Simulation summary

crystal & case & functional & remark & result \\
\hline
thermal ALD of Mo on Mo(110) from Mo(PhEt)2, then O3, then H2 & doses: 10 Pa for 2 s then 100 Pa for 10 s then 100 Pa for 10 s, with 5 s purges, PhEt: ethylbenzene & a mean-field microkinetic model on optB88-vdW//rev-vdW-DF2 (worse than guessing on published processes) & this model missed its lab check; the model has no sink for the precursor's carbon, so any that stays limits growth; saturation is unsure, as dense layers rebuild the surface; no growth of Mo, with solid MoO2 favoured; that may be false, as this functional puts deposition too far uphill; the lack of growth may be false, as a ligand can't leave in the model & net Mo GPC at 200 °C 0.00 atoms/nm²; net Mo GPC at 300 °C 0.00 atoms/nm² \\
Mo$_3$Si-on-Mo$_3$Si(110) thermal ALD (Si-terminated starting surface, MoI$_4$ pulse then SiH$_2$Cl$_2$ pulse) & doses: 10 Pa for 2 s then 100 Pa for 10 s, with 5 s purges & a mean-field microkinetic model on rev-vdW-DF2 (worse than guessing on published processes) & this model missed its lab check; growth from the precursor alone may be false; some by-products' volatility is assumed; by-products leave only because the model's crowding weakens their binding; self-limited growth, off the film's composition; the amount may depend on the film's assumed reach & net Mo GPC at 200 °C 17 atoms/nm²; net Si GPC at 200 °C 34 atoms/nm² \\
thermal ALD of MoSi2 on Si-terminated hexagonal MoSi2(10-11) from MoCl4, then SiHCl3, then H2 & doses: 10 Pa for 2 s then 100 Pa for 10 s then 100 Pa for 10 s, with 5 s purges & a mean-field microkinetic model on rev-vdW-DF2 (worse than guessing on published processes) & this model missed its lab check; some by-products' volatility is assumed; saturation is unsure, as dense layers rebuild the surface; self-limited growth, off the film's composition & net Mo GPC at 200 °C 1.3 atoms/nm²; net Si GPC at 200 °C 0.55 atoms/nm² \\